| Crystal | Symmetry | Case | Theory | Remark | Result |
|---|---|---|---|---|---|
| trigonal Zr2SnPtTe8 | P3m1, No. 156 | - | rVV10 | - | lowest q = 0 optical phonon frequency ν_opt (minus sign if imaginary) 14.55 1/cm |
| rhombohedral HgSiF6 | R-3, No. 148 | - | PET-MAD-S 1.6 (machine-learned potential) | - | lowest q = 0 optical phonon frequency ν_opt (minus sign if imaginary) 104.4 1/cm |
| tetragonal LaIr2P2 | I4/mmm, No. 139 | at 6 GPa | r²SCAN | - | lowest q = 0 optical phonon frequency ν_opt (minus sign if imaginary) 83.42 1/cm |
| tetragonal VPd2Au | P4/mmm, No. 123 | +1.5% uniaxial strain along [100] | SevenNet-0 (machine-learned potential) | - | lowest q = 0 optical phonon frequency ν_opt (minus sign if imaginary) 75.17 1/cm |
| tetragonal TiAgAu | I4mm, No. 107 | - | r²SCAN | - | lowest q = 0 optical phonon frequency ν_opt (minus sign if imaginary) 133.3 1/cm |
| tetragonal CuHf2Bi3 | P-4m2, No. 115 | - | r²SCAN | - | lowest q = 0 optical phonon frequency ν_opt (minus sign if imaginary) 51.95 1/cm |
| hexagonal CdTe | - | +4.5% shear strain between [11-20] and [1-100] | bond-order (force field) | - | lowest q = 0 optical phonon frequency ν_opt (minus sign if imaginary) 45.64 1/cm |
| rhombohedral AlV3O6 | R3, No. 146 | - | r²SCAN | not the ground state | lowest q = 0 optical phonon frequency ν_opt (minus sign if imaginary) -71.03 1/cm |
| trigonal YScCu2Ge2 | P3m1, No. 156 | - | GGA-PBEsol | - | lowest q = 0 optical phonon frequency ν_opt (minus sign if imaginary) 90.98 1/cm |
| Pd5Ge7 | I4mm | - | SevenNet-l3i5 (machine-learned potential) | - | lowest q = 0 optical phonon frequency ν_opt (minus sign if imaginary) 12.55 1/cm |
| ScInW2O8 | P-3m1 | - | GGA-PBEsol | - | lowest q = 0 optical phonon frequency ν_opt (minus sign if imaginary) 14.63 1/cm; average ε_∞ 3.657; zero-frequency electronic refractive index (directional average) 1.912; birefringence (n_e − n_o) -0.087 |
| rhombohedral Ag2InBiCl6 | R3, No. 146 | on the lattice of Na2InBiCl6 | r²SCAN | - | lowest q = 0 optical phonon frequency ν_opt (minus sign if imaginary) 37.34 1/cm; average ε_∞ 4.061; zero-frequency electronic refractive index (directional average) 2.015; birefringence (n_e − n_o) -0.017 |